Compound & Case & Method & Remark & Result \\
\hline
one Li atom on free-standing monolayer 1T-PtS2 with one S vacancy in the upper face & - & HSE06+rVV10 on r²SCAN+rVV10 geometries & not checked against measurements & energy barrier for penetration through the sheet from above, measured from the landing site 1.81 eV; energy barrier for penetration through the sheet from below, measured from the landing site 1.87 eV \\
Ge(111):H (1 H per top Ge) & etch step (*Ge)3GeF + HF(g) + HF(g) → (*Ge)2GeF2 + *GeH + HF(g) (HF breaking the Ge-Ge back bond, with a second HF as the proton's relay), computational cell spanning 1.25 nm² in the surface plane & transition-state theory on r²SCAN+rVV10 & this method missed its lab check on barriers & decadic logarithm of the barrier-crossing rate constant in s⁻¹ from the adsorbed state at 25 °C -21.6; decadic logarithm of the barrier-crossing rate constant in s⁻¹ from the adsorbed state at 250 °C -7.1; decadic logarithm of the barrier-crossing rate constant in s⁻¹ from the adsorbed state at 600 °C 0.6 \\